Calculated properties

CrIr4 in I4/m by GGA-PBEsol => C33 574.2 GPa, C44 277.2 GPa, Poisson's ratio (Voigt–Reuss–Hill average) 0.247, vL (polycrystal) 5.746 km/s, transverse acoustic velocity vT in polycrystalline form 3.329 km/s, elastic Debye temperature θD 461.9 K
ScZrSe in P4/nmm by GGA-PBEsol => C33 172.5 GPa, C44 47.39 GPa, Poisson's ratio (Voigt–Reuss–Hill average) 0.282, vL (polycrystal) 5.116 km/s, transverse acoustic velocity vT in polycrystalline form 2.818 km/s, elastic Debye temperature θD 339.2 K
Ca2ScAg3 in P4/mmm by GGA-PBEsol => C33 78.90 GPa, C44 25.56 GPa, Poisson's ratio (Voigt–Reuss–Hill average) 0.322
NbIrCo in P6_3/mmc by LDA => C33 566.3 GPa, C44 106.2 GPa, Poisson's ratio (Voigt–Reuss–Hill average) 0.316, vL (polycrystal) 5.862 km/s, transverse acoustic velocity vT in polycrystalline form 3.043 km/s, elastic Debye temperature θD 426.9 K
Sc4Ru3Si in P4/mmm by GGA-PBEsol => C33 218.5 GPa, C44 60.68 GPa, Poisson's ratio (Voigt–Reuss–Hill average) 0.307, vL (polycrystal) 5.844 km/s, transverse acoustic velocity vT in polycrystalline form 3.084 km/s, elastic Debye temperature θD 406.1 K
MgTi2Sn in P4/mmm by GGA-PBEsol => C33 148.3 GPa, C44 87.65 GPa, Poisson's ratio (Voigt–Reuss–Hill average) 0.253
NbPd4 in I4/m by GGA-PBEsol => C33 289.9 GPa, C44 112.9 GPa, Poisson's ratio (Voigt–Reuss–Hill average) 0.338, vL (polycrystal) 5.301 km/s, transverse acoustic velocity vT in polycrystalline form 2.625 km/s, elastic Debye temperature θD 356.3 K
Ir3Sn4 in R-3m by GGA-PBEsol => C33 245.3 GPa, C44 83.88 GPa, Poisson's ratio (Voigt–Reuss–Hill average) 0.337, vL (polycrystal) 4.257 km/s, transverse acoustic velocity vT in polycrystalline form 2.110 km/s, elastic Debye temperature θD 259.2 K
CoAuSn4 in P4/mmm by GGA-PBEsol => C33 127.4 GPa, C44 18.84 GPa, Poisson's ratio (Voigt–Reuss–Hill average) 0.373, vL (polycrystal) 3.628 km/s, transverse acoustic velocity vT in polycrystalline form 1.635 km/s, elastic Debye temperature θD 196.4 K
LaGa2 in P6/mmm by r²SCAN => C33 116.6 GPa, C44 57.17 GPa, Poisson's ratio (Voigt–Reuss–Hill average) 0.186, vL (polycrystal) 4.829 km/s, transverse acoustic velocity vT in polycrystalline form 2.999 km/s, elastic Debye temperature θD 341.7 K
Ba2Cu3Se2O2 in I4/mmm by GGA-PBEsol => C33 88.04 GPa, C44 36.79 GPa, Poisson's ratio (Voigt–Reuss–Hill average) 0.270, vL (polycrystal) 4.247 km/s, transverse acoustic velocity vT in polycrystalline form 2.384 km/s, elastic Debye temperature θD 302.5 K
Cu8In in I4/mmm by GGA-PBEsol => C33 185.5 GPa, C44 76.72 GPa, Poisson's ratio (Voigt–Reuss–Hill average) 0.355, vL (polycrystal) 4.791 km/s, transverse acoustic velocity vT in polycrystalline form 2.273 km/s, elastic Debye temperature θD 329.4 K
SnGeSi4 in I-4m2 by GGA-PBEsol => C33 128.7 GPa, C44 59.89 GPa, Poisson's ratio (Voigt–Reuss–Hill average) 0.234, empirically estimated Vickers hardness 7.564 GPa, vL (polycrystal) 6.223 km/s, transverse acoustic velocity vT in polycrystalline form 3.667 km/s
SrAuP in I41md by GGA-PBEsol => C33 157.6 GPa, C44 33.91 GPa, Poisson's ratio (Voigt–Reuss–Hill average) 0.290, vL (polycrystal) 4.002 km/s, transverse acoustic velocity vT in polycrystalline form 2.177 km/s, elastic Debye temperature θD 256.2 K
La5Se4S in I4/mmm by GGA-PBEsol => C33 200.2 GPa, C44 18.20 GPa, Poisson's ratio (Voigt–Reuss–Hill average) 0.299, vL (polycrystal) 4.451 km/s, transverse acoustic velocity vT in polycrystalline form 2.382 km/s, elastic Debye temperature θD 264.9 K
YNiSiN in P4/nmm by GGA-PBEsol => C33 336.9 GPa, C44 102.0 GPa, Poisson's ratio (Voigt–Reuss–Hill average) 0.287, vL (polycrystal) 6.785 km/s, transverse acoustic velocity vT in polycrystalline form 3.706 km/s, elastic Debye temperature θD 519.3 K
MAX-phase Zr2GaC by GGA-PBEsol => C33 235.4 GPa, C44 89.01 GPa, Poisson's ratio (Voigt–Reuss–Hill average) 0.220, vL (polycrystal) 6.323 km/s, transverse acoustic velocity vT in polycrystalline form 3.789 km/s, elastic Debye temperature θD 489.5 K
Sr4Mg3Al in P4/mmm by GGA-PBEsol => C33 32.12 GPa, C44 24.32 GPa, Poisson's ratio (Voigt–Reuss–Hill average) 0.234, vL (polycrystal) 3.967 km/s, transverse acoustic velocity vT in polycrystalline form 2.338 km/s, elastic Debye temperature θD 239.1 K
K2CuIrH6 in P-3m1 by GGA-PBEsol => C33 167.5 GPa, C44 3.00 GPa, Poisson's ratio (Voigt–Reuss–Hill average) 0.296
Ti3MoCo2 in P4/mmm by GGA-PBEsol => C33 324.7 GPa, C44 49.51 GPa, Poisson's ratio (Voigt–Reuss–Hill average) 0.370, vL (polycrystal) 5.978 km/s, transverse acoustic velocity vT in polycrystalline form 2.713 km/s, elastic Debye temperature θD 382.0 K
Zn3Al in P4/mmm by GGA-PBEsol => C33 152.9 GPa, C44 8.95 GPa, Poisson's ratio (Voigt–Reuss–Hill average) 0.378
Ag4SnSe5 in I4/m by GGA-PBEsol => C33 146.8 GPa, C44 17.12 GPa, Poisson's ratio (Voigt–Reuss–Hill average) 0.353, vL (polycrystal) 3.796 km/s, transverse acoustic velocity vT in polycrystalline form 1.807 km/s, elastic Debye temperature θD 220.4 K
VTi3C3N in R3m by GGA-PBEsol => C33 541.0 GPa, C44 225.9 GPa, Poisson's ratio (Voigt–Reuss–Hill average) 0.207, vL (polycrystal) 10.31 km/s, transverse acoustic velocity vT in polycrystalline form 6.263 km/s, elastic Debye temperature θD 975.2 K
ScZrSi in P4/nmm by GGA-PBEsol => C33 221.3 GPa, C44 53.99 GPa, Poisson's ratio (Voigt–Reuss–Hill average) 0.299, vL (polycrystal) 5.879 km/s, transverse acoustic velocity vT in polycrystalline form 3.150 km/s, elastic Debye temperature θD 387.2 K